We ran r²SCAN on Al$_3$Rh$_2$Sr in P6/mmm, No. 191 and found that its heat of formation is -0.72 eV atom⁻¹.
When W$_4$Cu$_3$LiO$_{16}$ in P1, No. 1 is calculated with r²SCAN, the net magnetic moment μ is 0.00 μ_B/atom.
When a (1 0 0)-oriented surface of In$_2$TeSe$_2$ in I4$_1$md, No. 109 is calculated with r²SCAN, the ionization energy is 5.40 eV.
We ran r²SCAN on Mo$_2$Pr$_2$C$_3$ in P2$_1$/c, No. 14 (remark: 4f moments left out) and found that its net magnetic moment μ is 0.00 μ_B/atom.
When a (1 1 2)-oriented surface of ZnMgSe$_2$ in P$\bar{4}$m2, No. 115 is calculated with r2SCAN+rVV10, the ionization energy is 6.23 eV.
We ran HSE06 on Sr3(PO4)2 in C2/c and found that its calculated smallest direct band-gap energy E$_g$,dir is 6.87 eV.
We ran r2SCAN, of the electrons alone, at long wavelengths on Al$_6$Sr$_4$O$_{12}$Se in I$\bar{4}$3m, No. 217 and found that its index of refraction is 1.660 and its refractive index anisotropy (Δn) is 0.000.
We ran r²SCAN on a dilute As impurity in Ta$_5$HfC$_5$ in C2/m, No. 12 and found that its dilute heat of solution of As is 2.58 eV, its As solution enthalpy at saturation is 3.42 eV and its change in supercell volume due to one As atom is 12.0 Å^3.
We ran r²SCAN on a (1 1 1)-oriented surface of Ga$_3$Fe$_5$ in Fmm2, No. 42 and found that its E$_{surf}$ is 1.55 J m-2.
We ran r²SCAN on IrZrAs in Pnma, No. 62 (non-spin-polarized) and found that its heat of formation is -0.99 eV atom⁻¹.
When Sc4TiN5 in Immm is calculated with r²SCAN, the shear modulus of elasticity is 179 GPa and the Young's modulus is 427 GPa.
We ran r2SCAN+U on V$_3$Si$_2$O$_8$ in Pc, No. 7 and found that its shear modulus of elasticity is 99 GPa and its Young's modulus is 252 GPa.
We ran r²SCAN on AlCo$_2$Gd$_2$ in Immm, No. 71 and found that its lowest energy change on exchanging the positions of two dissimilar atoms is 0.26 eV.
When the (101) surface of ScNbP in Pnma is calculated with LDA, the E$_{surf}$ is 1.98 J m-2.
When Ga$_2$Pd$_6$Ca$_3$ in Im$\bar{3}$m, No. 229 is calculated with r²SCAN, the bulk modulus K is 87 GPa.
We ran the study of a defect (r2SCAN+rVV10, against HSE06's band edges) on the point defect B$_\text{P}$ in AgP$_{15}$ in P$\bar{1}$, No. 2 and found that its defect formation energy at mid-gap under the most favorable growth conditions is 2.16 eV.
We ran r2SCAN+rVV10 on InPb$_6$Te$_8$ in R$\bar{3}$, No. 148 and found that its bulk modulus K is 23 GPa.
When vanadium incorporated on the Cu sublattice in ZnCu$_2$SiSe$_2$S$_2$ in C2, No. 5 is calculated with the study of a defect in HSE06 (with r2SCAN's lattice and size correction), the donor ionisation energy E$_C$ − E$_D$ calculated with HSE06 is 0.38 eV and the ionisation energy of the defect's deepest level with respect to the nearer band edge (HSE06) is 0.38 eV.
We ran r²SCAN on the point defect N$_\text{i}$ in NbAsTe in Immm, No. 71 and found that its binding energy of a single interstitial N atom is -0.95 eV, its ΔV on adding one N atom is 14.3 Å^3 and its net cell magnetic moment change ΔM for one added N atom is 0.00 μ_B.
When Te$_2$O$_5$ in P2$_1$, No. 4 is calculated with r²SCAN, the net magnetic moment μ is 0.00 μ_B/atom.
We ran HSE06 on AlSbO$_4$ in Cmmm, No. 65 and found that its calculated bandgap energy is 3.94 eV.
When Ge$_3$TeS$_2$ in P3m1, No. 156 is calculated with vdW-DF3-opt2, the heat of formation is -0.21 eV atom⁻¹.
When the neutral point defect V$_\text{S}$ in chalcostibite CuSbS$_2$ (S-rich conditions) is calculated with r²SCAN, the formation energy E$_f$ is 1.92 eV.
We ran r2SCAN+rVV10 on Bi$_4$Hg$_3$Sr$_3$ in I$\bar{4}$3d, No. 220 and found that its lowest energy change on exchanging the positions of two dissimilar atoms is 0.89 eV.